Computed values

Crystal & Symmetry & Theory & Result \\
\hline
orthorhombic Co$_{5}$Ge & Cmmm, No. 65 & DFT (r2SCAN) & single-axis rms displacement u$_{rms}$ (Co, 298 K) 0.072 Å; single-axis rms displacement u$_{rms}$ (Ge, 298 K) 0.072 Å \\
cubic Pd$_{2}$In$_{2}$O$_{7}$ & Fd$\bar{3}$m, No. 227 & DFT (r2SCAN) & α$_{e}$ 2.84; electron polaron binding energy 117 meV; e⁻ polaron eff. mass 12 m_0; hole polaron coupling constant (Froehlich alpha) 1.62; hole polaron stabilization energy 66 meV; hole-polaron mass m$_{pol}$ 3.2 m_0 \\